orthorhombic ordered FeAs$_{0.5}$Sb$_{0.5}$ in #38 / PET-OMat-S (machine-learned potential) / G$_{H}$: 52.34 GPa / E$_{Hill}$: 134.1 GPa
Fe3Mn in R-3m / MEAM (force field) / G$_{H}$: 80.09 GPa / E$_{Hill}$: 206.8 GPa / C$_{11}$: 296.2 GPa / C$_{12}$: 109.2 GPa / C$_{13}$: 88.07 GPa / C$_{33}$: 322.5 GPa